First-principles data

Q: What does r2SCAN+rVV10 give for an adatom of Ta on free-standing monolayer 2H-WSe2?
A: The favoured charge state q for EF in the middle of the gap is 0.00 e.

Q: What does r2SCAN+rVV10 give for silicon adatom on a free-standing trigonal-prismatic (2H) WS2 monolayer?
A: The favoured charge state q for EF in the middle of the gap is 0.00 e.

Q: What does r2SCAN+rVV10 give for substitutional O on one S site with an adjacent S vacancy on the opposite side of free-standing monolayer 2H-MoS2?
A: The favoured charge state q for EF in the middle of the gap is 0.00 e.

Q: What does r2SCAN+rVV10 give for substitutional defect Fe_Mo in an unsupported 2H-MoSe2 sheet one monolayer thick?
A: The favoured charge state q for EF in the middle of the gap is 0.00 e.